rhombohedral Ga8NP7 (R3), neutral Ga antisite on the P site (site 3 of 3), 32-atom cell, μi = μi(pure element) by MACE-MPA-0 (machine-learned potential) => formation energy 0.68 eV
trigonal Na3Ba3SbBi2 (P31m) by r²SCAN => lattice constant a 8.630 Å, lattice constant c 5.121 Å
cubic Cu3N by HSE06 => calculated widest gap near the Fermi level 0.881 eV, calculated gap between filled and empty levels 0.881 eV; vs experimental value: band gap = 1.75 eV
cubic SrLaAgIn (110) surface (F-43m), 8.2 Å thin film by r2SCAN+SOC => work function 3.13 eV
tetragonal Hf2Co6B (P4/mmm) by r²SCAN => density of states within about 0.4 eV of the Fermi level 0.503 states/eV per atom, spin polarisation near the Fermi level -69.61 %, largest spin moment on one atom 0.892 μB
tetragonal LiNi2P2 (I4/mmm), Li-site Cd, sublattice concentration 1/5 by HSE06 => density of states within about 0.4 eV of the Fermi level 0.356 states/eV per atom
Ti2RuB2 (P4/mbm) by AM05 => density of states within about 0.4 eV of the Fermi level 0.272 states/eV per atom
tetragonal TaCuZn2 (110) surface (P4mm), 5.9 Å thin film by r2SCAN+D3(BJ) => work function 4.39 eV